compound & symmetry & system & functional & remark & result \\
\hline
Y2IrPd3 & R-3m & - & r²SCAN+rVV10 & - & near-Fermi-level density of states (DOS, window half-width ≈ 0.2 eV) 0.718 states/eV per atom \\
Mn5Fe & Amm2 & - & r²SCAN+rVV10 & - & near-Fermi-level density of states (DOS, window half-width ≈ 0.2 eV) 1.178 states/eV per atom \\
HfFeIr6 & Fm-3m & at the lattice parameters of HfTaIr6 & MS1 & - & near-Fermi-level density of states (DOS, window half-width ≈ 0.2 eV) 1.027 states/eV per atom; spin polarization around the Fermi energy 34.19 %; largest local spin magnetic moment μ_spin 3.362 μB \\
CaLaCu2Pb2 & P-3m1 & - & HSE06 & - & near-Fermi-level density of states (DOS, window half-width ≈ 0.2 eV) 0.360 states/eV per atom \\
Ir3Co4 & R3m & [1-100] axis strained uniaxially by +1% & HSEsol & - & near-Fermi-level density of states (DOS, window half-width ≈ 0.2 eV) 0.415 states/eV per atom; spin polarization around the Fermi energy -7.02 %; largest local spin magnetic moment μ_spin 2.198 μB \\
Y4Hf3 & I4/mmm & +3% equibiaxial strain in (001), other strain components zero & HSE06 & doubtful: the average over energy may be far from the value at the Fermi level itself, and can even change the other way & near-Fermi-level density of states (DOS, window half-width ≈ 0.2 eV) 1.110 states/eV per atom \\
NbSe & P-6m2 & at the lattice parameters of NbS & PBEsol & - & near-Fermi-level density of states (DOS, window half-width ≈ 0.2 eV) 0.532 states/eV per atom; average Fermi velocity 6.013 10⁵ m/s \\
BaCuPb2 & Cmcm & - & r2SCAN & - & near-Fermi-level density of states (DOS, window half-width ≈ 0.2 eV) 0.459 states/eV per atom; G_Hill 22.24 GPa; Young's modulus (Voigt–Reuss–Hill average) 56.89 GPa; Poisson's ratio (Hill) 0.279; longitudinal wave velocity of the polycrystalline aggregate 2.901 km s⁻¹; transverse elastic wave velocity in the polycrystal 1.606 km s⁻¹ \\
YB6 & Pm-3m & - & LDA & - & near-Fermi-level density of states (DOS, window half-width ≈ 0.2 eV) 0.118 states/eV per atom \\
VReSe2Te2 & P-6m2 & - & rev-vdW-DF2 & - & near-Fermi-level density of states (DOS, window half-width ≈ 0.2 eV) 0.610 states/eV per atom; spin polarization around the Fermi energy -23.96 %; largest local spin magnetic moment μ_spin 0.773 μB \\
PdZn4 & Immm & - & r2SCAN & - & near-Fermi-level density of states (DOS, window half-width ≈ 0.2 eV) 0.278 states/eV per atom \\
Ta3Sn & Pm-3n & - & M06-SX & - & near-Fermi-level density of states (DOS, window half-width ≈ 0.2 eV) 0.505 states/eV per atom \\
Sr2RuPt3Si4 & P-4m2 & - & LDA (VWN) & - & near-Fermi-level density of states (DOS, window half-width ≈ 0.2 eV) 0.391 states/eV per atom \\
Ti2CoPtSi2 & R3m & at the lattice parameters of Ti2CoNiSi2 & r2SCAN & - & near-Fermi-level density of states (DOS, window half-width ≈ 0.2 eV) 0.487 states/eV per atom; G_Hill 54.87 GPa; Young's modulus (Voigt–Reuss–Hill average) 152.4 GPa; elastic tensor component C11 298.4 GPa; elastic tensor component C12 190.3 GPa; elastic tensor component C13 192.0 GPa \\
CoIrGe2 & P21 & [001] axis strained uniaxially by +1.6% & PBEsol & - & near-Fermi-level density of states (DOS, window half-width ≈ 0.2 eV) 0.368 states/eV per atom \\
Mo6SnPb & P4/mmm & - & PBEsol & - & near-Fermi-level density of states (DOS, window half-width ≈ 0.2 eV) 1.079 states/eV per atom; elastic tensor component C11 331.5 GPa; elastic tensor component C12 130.3 GPa; elastic tensor component C13 202.2 GPa; elastic tensor component C33 265.2 GPa; elastic tensor component C44 104.7 GPa \\
NbS & I41md & - & r2SCAN & - & near-Fermi-level density of states (DOS, window half-width ≈ 0.2 eV) 0.545 states/eV per atom; average Fermi velocity 4.727 10⁵ m/s; G_Hill 102.0 GPa; Young's modulus (Voigt–Reuss–Hill average) 259.5 GPa; elastic tensor component C11 332.1 GPa; elastic tensor component C12 135.4 GPa \\
HfVMo2N2 & Amm2 & at the lattice parameters of TiVMo2N2 & r2SCAN & - & near-Fermi-level density of states (DOS, window half-width ≈ 0.2 eV) 0.539 states/eV per atom \\
AgIn5 & Cmmm & biaxial ε∥ = -1.6%, (100) plane & vdW-DF-cx & - & near-Fermi-level density of states (DOS, window half-width ≈ 0.2 eV) 0.436 states/eV per atom \\
Ba2Rh2Zn & R-3m & biaxial ε∥ = -0.8%, (10-10) plane & PBEsol & - & near-Fermi-level density of states (DOS, window half-width ≈ 0.2 eV) 1.053 states/eV per atom; strain energy per atom 0.607 meV/atom; average in-plane normal stress (+ tensile, − compressive) -0.408 GPa \\
V2RhPd & P4/mmm & - & PBEsol & - & near-Fermi-level density of states (DOS, window half-width ≈ 0.2 eV) 0.971 states/eV per atom; average Fermi velocity 3.701 10⁵ m/s; G_Hill 109.5 GPa; Young's modulus (Voigt–Reuss–Hill average) 284.8 GPa; elastic tensor component C11 461.8 GPa; elastic tensor component C12 92.16 GPa \\
Nb2Mn3Al & P4/mmm & at the lattice parameters of V2Mn3Al & BLYP & - & near-Fermi-level density of states (DOS, window half-width ≈ 0.2 eV) 0.976 states/eV per atom; spin polarization around the Fermi energy -61.15 %; largest local spin magnetic moment μ_spin 1.000 μB \\
Sb2GaP2As & Imm2 & at the lattice parameters of In2GaP2As & r2SCAN & - & near-Fermi-level density of states (DOS, window half-width ≈ 0.2 eV) 0.454 states/eV per atom \\
Hf2Pd3Au4 & C2/m & [010] axis strained uniaxially by +1.6% & PBEsol & - & near-Fermi-level density of states (DOS, window half-width ≈ 0.2 eV) 0.326 states/eV per atom; strain energy per atom 1.541 meV/atom; uniaxial stress (+ tensile, − compressive) 1.809 GPa \\